SnGe2N4 (P21/m)
functional: DFT-r2SCAN
Hill-averaged shear modulus G$_H$: 60.71 GPa
aggregate Young's modulus Y (VRH): 162.9 GPa
Γ-point frequency of the computational cell's topmost phonon branch: 905.5 1/cm
mixing energy relative to Sn$_3$N$_4$ and Ge$_3$N$_4$ in the P63/m structure: 38.39 meV atom⁻¹
ν$_{VRH}$: 0.341
Vickers hardness H$_V$ from an empirical formula: 9.168 GPa

cuprostibite (Cu$_2$Sb), Pb$_\text{Sb}$, substituted fraction x = 1/8
functional: DFT-PBEsol
density of electronic states g(E) within roughly 0.4 eV on either side of the Fermi level: 0.291 states/eV per atom

monoclinic Mn-Ir-Pt compound Mn$_2$IrPt (C2/m)
functional: PET-OMat-S (machine-learned potential)
remark: not the ground state
Hill-averaged shear modulus G$_H$: 163.7 GPa
aggregate Young's modulus Y (VRH): 406.4 GPa

cubic mercury rhenium oxide HgReO$_3$ (Pm$\bar{3}$m), Ga$_\text{Re}$, substituted fraction x = 1/8
functional: PET-OMAD-S (machine-learned potential)
energy of substitution: -0.73 eV

ZnTe (F-43m), (110) surface, 8.5 Å film
functional: HSE06@PBE
calculated E$_g$^dir: 2.860 eV
observed: bulk ZnTe (cubic, F-43m): band gap 2.25 eV (300 K)

Ga-Bi compound GaBi, (110) surface slab, about 13 Å thick, with arsenic in place of the outermost bismuth
functional: DFT-PBE
remark: doubtful
density of electronic states g(E) within roughly 0.2 eV on either side of the Fermi level: 0.065 states/eV per atom

monoclinic tin silicide SnSi$_2$ (Cm), P$_\text{Si}$ (site 6 of 8), 12.5% P substitution
functional: LAK
density of electronic states g(E) within roughly 0.4 eV on either side of the Fermi level: 0.134 states/eV per atom

Ag2CO3 (P21/m)
functional: DFT-PBEsol
remark: doubtful
hole conductivity effective mass (directional harmonic mean): 1.064 m0